Simulation summary

H-adsorbed Pt(111) (θ = 1.2 H/nm², initially adsorbate-free surface), reaction 1/2 H2(g) → H(surface), periodic surface cell, 0.80 nm² in area by RPBE//r²SCAN+rVV10 (remark: r2SCAN+rVV10 missed its lab check; r2SCAN+rVV10's magnetism here may be an artefact) -> coverage-averaged reaction energy, 0 → this coverage -0.41 eV
Si0.5Ge0.5(100)-(2×1), with one H on each dimer atom, after replacing 3.3 H per nm² by I, reaction H(surface) + HI(g) → I(surface) + H2(g), 1.23 nm² cell by RPBE//r²SCAN+rVV10 (remark: r2SCAN+rVV10 missed its lab check on metals; one random arrangement of the alloy) -> coverage-averaged reaction energy, 0 → this coverage -0.73 eV, interval-averaged reaction energy (coverage from 1.6/nm² to the current coverage) -0.69 eV
S-adsorbed Cu(111) (θ = 13.7 S/nm², initially adsorbate-free surface), reaction H2S(g) → S(surface) + H2(g), periodic surface cell, 0.66 nm² in area by r²SCAN+rVV10 (remark: this method missed its lab check; a rebuilt layer, which a real surface needn't reach) -> coverage-averaged reaction energy, 0 → this coverage -0.82 eV
(010)-oriented α-phase MoO<sub>3</sub> (initially adsorbate-free) with 2 F substituted per O removed, at 10.8 O removed per nm², reaction O(surface) + 2 HF(g) → 2 F(surface) + H2O(g), periodic surface cell, 1.29 nm² in area by r²SCAN+rVV10 (remark: not checked against measurements; a rebuilt layer, which a real surface needn't reach; the slab may be too thin) -> coverage-averaged reaction energy, 0 → this coverage -0.50 eV, interval-averaged reaction energy (coverage from 7.0/nm² to the current coverage) -0.55 eV
initially bare (100) surface of TiN after N→O exchange of 2.8 per nm², reaction N(surface) + 1/2 O2(g) → O(surface) + 1/2 N2(g), periodic surface cell, 0.71 nm² in area by r²SCAN+rVV10 (remark: not checked against measurements) -> coverage-averaged reaction energy, 0 → this coverage -2.01 eV
rearranged form of hydroxylated hexagonal La2O3(0001), with OH, after adsorbing 1.7 HF per nm², reaction HF(g) → HF(surface, split or whole), 1.20 nm² cell by HSE06//r²SCAN+rVV10 (remark: not checked against measurements; a rebuilt layer, which a real surface needn't reach) -> coverage-averaged reaction energy, 0 → this coverage -1.75 eV, interval-averaged reaction energy (coverage from 0.8/nm² to the current coverage) -1.64 eV
initially bare RuAl(110), after adsorbing 8.0 I per nm², reaction 1/2 I2(g) → I(surface), 1.00 nm² cell by RPBE//r²SCAN+rVV10 (remark: r2SCAN+rVV10 missed its lab check; r2SCAN+rVV10's magnetism here may be an artefact) -> coverage-averaged reaction energy, 0 → this coverage -1.00 eV, interval-averaged reaction energy (coverage from 4.0/nm² to the current coverage) -0.37 eV
initially bare AlN(10-10) after substitution of 1.1 N per nm², each by 3 F, reaction N(surface) + 3 HF(g) → 3 F(surface) + NH3(g), periodic surface cell, 0.93 nm² in area by r²SCAN+rVV10 (remark: not checked against measurements) -> coverage-averaged reaction energy, 0 → this coverage -7.07 eV
initially bare Al(110), after adsorbing 13.3 I per nm², reaction I(g) → I(surface), 0.90 nm² cell by rev-vdW-DF2//r²SCAN+rVV10 (remark: r2SCAN+rVV10 missed its lab check; a rebuilt layer, which a real surface needn't reach) -> coverage-averaged reaction energy, 0 → this coverage -2.31 eV
silanol-terminated α-cristobalite SiO<sub>2</sub>(101) (4.9 single silanols/nm²) with 4.9 OH/nm² replaced by Cl, reaction OH(surface) + HCl(g) → Cl(surface) + H2O(g), periodic surface cell, 1.63 nm² in area by rev-vdW-DF2//r²SCAN+rVV10 (remark: not checked against measurements) -> coverage-averaged reaction energy, 0 → this coverage 0.17 eV, interval-averaged reaction energy (coverage from 3.7/nm² to the current coverage) 0.18 eV
Cl-adsorbed Pd(110) (θ = 14.0 Cl/nm², initially adsorbate-free surface), reaction HCl(g) → Cl(surface) + 1/2 H2(g), periodic surface cell, 0.86 nm² in area by rev-vdW-DF2//r²SCAN+rVV10 (remark: r2SCAN+rVV10 missed its lab check; a rebuilt layer, which a real surface needn't reach; its electronic state is in doubt; r2SCAN+rVV10's magnetism here may be an artefact) -> coverage-averaged reaction energy, 0 → this coverage -0.44 eV
H-adsorbed Ir(111) (θ = 5.2 H/nm², initially adsorbate-free surface), reaction 1/2 H2(g) → H(surface), periodic surface cell, 0.76 nm² in area by r²SCAN+rVV10 (remark: this method missed its lab check) -> coverage-averaged reaction energy, 0 → this coverage -0.60 eV, interval-averaged reaction energy (coverage from 3.9/nm² to the current coverage) -0.54 eV
monolayer MoS2, after adsorbing 5.7 H per nm², reaction H(g) → H(surface), 1.40 nm² cell by r²SCAN+rVV10 (remark: not checked against measurements; this coverage is unstable against its neighbours, or a lower structure was missed) -> coverage-averaged reaction energy, 0 → this coverage -1.01 eV
initially bare cubic TaN(100), after replacing 1.3 N per nm² by O, reaction N(surface) + 1/2 O2(g) → O(surface) + 1/2 N2(g), periodic surface cell, 0.77 nm² in area by RPBE//r²SCAN+rVV10 (remark: not checked against measurements; a rebuilt layer, which a real surface needn't reach; r2SCAN+rVV10's magnetism here may be an artefact; the starting surface has a lower form) -> coverage-averaged reaction energy, 0 → this coverage -3.07 eV
clean NiAl(110) surface after uptake of 1.1 Br atoms/nm², reaction 1/2 Br2(g) → Br(surface), periodic surface cell, 0.92 nm² in area by RPBE//r²SCAN+rVV10 (remark: r2SCAN+rVV10 missed its lab check) -> coverage-averaged reaction energy, 0 → this coverage -1.23 eV
originally adsorbate-free Ge(100) with buckled dimer rows in p(2×2) order, with 12.5 O nm⁻² added by adsorption, reaction H2O(g) → O(surface) + H2(g), periodic surface cell, 1.28 nm² in area by HSE06//r²SCAN+rVV10 (remark: r2SCAN+rVV10 missed its lab check on metals; a rebuilt layer, which a real surface needn't reach) -> coverage-averaged reaction energy, 0 → this coverage -0.01 eV
(2×1)-reconstructed Si(100) with OH/H-capped dimers (one of each per dimer, every OH on the same side of the row) after OH→Cl exchange of 1.7 per nm², reaction OH(surface) + HCl(g) → Cl(surface) + H2O(g), periodic surface cell, 1.18 nm² in area by r²SCAN+rVV10 (remark: this method missed its lab check on metals) -> coverage-averaged reaction energy, 0 → this coverage -0.21 eV, interval-averaged reaction energy (coverage from 0.8/nm² to the current coverage) -0.23 eV
(0001)-oriented GaN with OH (θ = 0.75) and H<sub>2</sub>O (θ = 0.25) preadsorbed on separate top Ga atoms, plus HCl adsorbed at an areal density of 5.7 × 10¹⁴ cm⁻², reaction HCl(g) → HCl(surface, split or whole), periodic surface cell, 1.05 nm² in area by r²SCAN+rVV10 (remark: not checked against measurements; a rebuilt layer, which a real surface needn't reach; the polar slab has an unscreened field; the starting surface has a lower form) -> coverage-averaged reaction energy, 0 → this coverage -1.42 eV, interval-averaged reaction energy (coverage from 3.8/nm² to the current coverage) -1.96 eV
rearranged form of amorphous Si3N4 with NH2 and NH, after replacing 1.7 NH2 per nm² by F, reaction NH2(surface) + HF(g) → F(surface) + NH3(g), 1.16 nm² cell by HSE06//r²SCAN+rVV10 (remark: not checked against measurements; its edge-sharing tetrahedra may be unusually reactive; one patch of a glass that a learned potential made) -> coverage-averaged reaction energy, 0 → this coverage -1.06 eV, interval-averaged reaction energy (coverage from 0.9/nm² to the current coverage) -0.99 eV
hydroxylated rutile SnO2(110), with 4.7 terminal OH and 4.7 bridging OH per nm², after adsorbing 0.8 HCl per nm², reaction HCl(g) → HCl(surface, split or whole), periodic surface cell, 1.29 nm² in area by HSE06//r²SCAN+rVV10 (remark: not checked against measurements; sensitive to the slab's thickness) -> coverage-averaged reaction energy, 0 → this coverage -0.91 eV
initially clean rutile TiO<sub>2</sub>(110) with 5.2 O atoms per nm² each replaced by 2 F atoms, reaction O(surface) + 2 HF(g) → 2 F(surface) + H2O(g), periodic surface cell, 1.15 nm² in area by RPBE//r²SCAN+rVV10 (remark: not checked against measurements; sensitive to the slab's thickness) -> coverage-averaged reaction energy, 0 → this coverage -1.03 eV, interval-averaged reaction energy (coverage from 3.5/nm² to the current coverage) -0.73 eV
(111)-oriented bixbyite Y<sub>2</sub>O<sub>3</sub> with 1.5 oxygen atoms per nm² of its clean surface exchanged for chlorine at 2 Cl per O, reaction O(surface) + Cl2(g) → 2 Cl(surface) + 1/2 O2(g), periodic surface cell, 1.94 nm² in area by HSE06//r²SCAN+rVV10 (remark: not checked against measurements) -> coverage-averaged reaction energy, 0 → this coverage -2.84 eV
initially bare Ni(110), after adsorbing 2.9 H per nm², reaction 1/2 H2(g) → H(surface), 0.68 nm² cell by rev-vdW-DF2//r²SCAN+rVV10 (remark: r2SCAN+rVV10 missed its lab check; its electronic state is in doubt) -> coverage-averaged reaction energy, 0 → this coverage -0.41 eV, interval-averaged reaction energy (coverage from 1.5/nm² to the current coverage) -0.44 eV
initially clean amorphous HfO<sub>2</sub> with 7.5 O atoms per nm² replaced by S, reaction O(surface) + H2S(g) → S(surface) + H2O(g), periodic surface cell, 1.20 nm² in area by HSE06//r²SCAN+rVV10 (remark: not checked against measurements; a rebuilt layer, which a real surface needn't reach; one patch of a glass that a learned potential made; the slab may be too thin) -> coverage-averaged reaction energy, 0 → this coverage 0.33 eV, interval-averaged reaction energy (coverage from 5.0/nm² to the current coverage) 0.82 eV